Formula & Symmetry & Case & Method & Remark & Result \\
\hline
In-Ga-Zn oxide (amorphous, 1:2:1 metal atomic ratio) & - & O atom (bonded to 1 In, 1 Ga and 1 Zn; 3.52 Å from the defect) at interstitial H (charge +1; as a hydroxyl; nearest metals Ga at 2.4 Å, Ga at 2.5 Å, In at 2.6 Å, Ga at 2.7 Å and In at 3.0 Å) & r2SCAN meta-GGA & such values missed their lab check; a learned potential made the glass & NQCC C_Q for ¹⁷O 5.45 MHz; η (EFG) 0.64 \\
amorphous indium gallium oxide with an atomic In:Ga ratio of 1:5 & - & O atom (bonded to 3 Ga; to 1 In and 2 Ga without the defect; 2.57 Å from the defect) at interstitial H (charge -1; as a hydroxyl; nearest metals Ga at 2.3 Å, Ga at 2.5 Å, Ga at 2.6 Å, Ga at 2.7 Å and Ga at 2.7 Å) & r2SCAN meta-GGA & such values missed their lab check; a learned potential made the glass; metals trap two of the electrons, and in HSE06 such forms are almost never as stable as charge +1; includes a lasting rearrangement of the glass & NQCC C_Q for ¹⁷O -4.40 MHz; η (EFG) 0.79 \\
reaction Ni(iPr-dad)2(g) + SiH4(g) → NiSi(s) + 2 iPr-dad(g) + 2 H2(g) & - & iPr-dad: 1,4-diisopropyl-1,4-diazabutadiene & r²SCAN+rVV10//rev-vdW-DF2 & this method missed its lab check, putting depositions too far uphill & ΔE$_{el}$ for the reaction -0.23 eV; ΔG at 200 °C with each gas at 1 bar -1.89 eV; ΔG at 300 °C with each gas at 1 bar -2.21 eV; ΔG at 400 °C with each gas at 1 bar -2.53 eV \\
wurtzite GaN with 8.33% Be and 8.33% Hf on the cation sublattice & - & unstressed, one Ga$_{40}$Be$_4$Hf$_4$N$_{48}$ SQS, uniform polarity inversion across the flat-layer hexagonal state & r2SCAN meta-GGA & the same calculation in r2SCAN+rVV10 missed its lab check; real films switch at far lower fields & intrinsic E$_c$ from the steepest slope of the path (forward) 29.7 MV/cm; backward intrinsic coercive field (maximum-slope estimate from the switching path) 29.9 MV/cm \\
Mo3Al & Pm-3n & Sb on Mo's site & PBEsol on r²SCAN geometries & not checked against measurements & heat of solution of antimony (references: bulk Sb and bulk Mo) 2.39 eV \\
4H-silicon carbide & - & Ga substitutional on C (Ga$_{C}$), 4H, 1×10²⁰ cm⁻³ neutral defects on hexagonal carbon sites, each with 1 unpaired electron, isotropic average & r²SCAN + T-matrix and Boltzmann transport & this method missed its lab check; leaves out scattering by the defect's spin or reorientation; rough, as its electronic state depends on the k-points & κ$_{lat}$ at 300 K with the defects modeled as pure mass disorder 206 W m-1 K-1; κ$_L$ (300 K, defect IFC perturbation only) 155 W m-1 K-1 \\
amorphous In-Ga-Zn oxide (In:Ga:Zn = 3:1:1) & - & In atom (bonded to 6 O; to 5 O without the defect; 3.14 Å from the defect) at an O vacancy (charge +2; the missing O was bonded to 4 In; nearest metals In at 2.2 Å, In at 2.6 Å, In at 2.7 Å, In at 3.1 Å and In at 3.6 Å) & HSE06 on r²SCAN geometries & such values missed their lab check, which had only other elements; a learned potential made the glass & ¹¹⁵In NQCC (C_Q) -307 MHz \\
amorphous gallium zinc oxide with an atomic Ga:Zn ratio of 1:2 & - & O atom (neighbours Ga at 1.85 Å (which has 4 O), Ga at 1.91 Å (3 O), Zn at 1.94 Å (4 O); 3.21 Å from the defect) at an O vacancy (charge 0; the missing O was bonded to 3 Ga; nearest metals Ga at 1.4 Å, Ga at 1.7 Å, Ga at 2.4 Å, Zn at 3.4 Å and Zn at 3.7 Å), broadening width 1 eV, energies corrected to reproduce the experimental peak in ZnO & r²SCAN with a full core hole & such values missed their lab check; a learned potential made the glass; includes a lasting rearrangement of the glass & oxygen K-edge XAS onset (0.25 Mb cross-section threshold) 532.58 eV; O K-edge XAS intensity-weighted average energy (IWAE, 528–548 eV) 538.59 eV; O K-edge NEXAFS peak position (1st of 2) 534.1 eV; O K-edge NEXAFS peak energy (2nd peak out of 2) 536.3 eV \\
amorphous In-Ga oxide (In:Ga = 1:2) & - & O atom (neighbours Ga at 1.84 Å (which has 4 O), Ga at 1.87 Å (4 O), Ga at 1.88 Å (4 O)), defect-free, quenched sample 1, 1 eV broadening, energy scale calibrated to ZnO's measured peak & LAK with a full core hole on r²SCAN geometries & such values missed their lab check; a learned potential made the glass & oxygen K-edge XAS onset (0.25 Mb cross-section threshold) 533.23 eV; O K-edge XAS intensity-weighted average energy (IWAE, 528–548 eV) 539.07 eV; O K-edge NEXAFS peak position (1st of 3) 535.0 eV; O K-edge NEXAFS peak energy (2nd peak out of 3) 537.3 eV; hν at O K-edge XAS peak 3 of 3 544.2 eV \\
Si(111):H (1 H per top Si) after H → Br exchange at 2.6 sites/nm² & - & recoil ejection of SiBr from the surface, center-of-mass impulse on SiBr along the outward normal, with its Si atom 2.25 Å below the highest atom and 3 Si-Si bonds to the substrate, cell area 1.15 nm², T = 0 K & r2SCAN meta-GGA & Bader's method divides the host's own bonds unreliably & initial Bader charge of the Si recoil atom 0.55 e; average Bader charge on the bonded Si neighbours prior to recoil 0.02 e \\
interstitial-type H defect near the boundary of non-crystalline HfO$_2$ on non-crystalline In$_2$O$_3$ & - & 0.9 Å inside a-In$_2$O$_3$ from interface 1, coordinated by 1 O (q = +1) or 2 In (q = -1), E$_F$ = E$_V$ of a-In$_2$O$_3$, H$_2$ molecule reference & HISS & one site in one model; its depth differs with its charge; not checked against measurements & formation energy of the defect with charge q = -1 4.40 eV \\
isolated nitrogen atom on freestanding graphene with a one-ring, six-atom nanopore whose 6 rim carbons are replaced by oxygen & - & in its deepest potential well & r²SCAN+rVV10 & bonds of the sheet break open; new bonds form within the sheet & perpendicular distance to the sheet mid-plane 0.17 Å; N Bader charge -1.16 e; N magnetic moment integrated in the PAW sphere 0.22 Bohr magnetons; shortest guest–sheet N–C distance 1.32 Å; max. atomic displacement (sheet) 2.38 Å; magnetic moment from the integrated net spin density 1 Bohr magnetons \\